Computed values

phonons alone in PBEsol, at 300 K gives B2 osmium monosilicide an electron mean free path at 300 K of 41.6 nm. HSE06 gives ZnSO₄ (zinc sulphate) (I4̄) a theoretical minimum direct energy gap of 7.23 eV.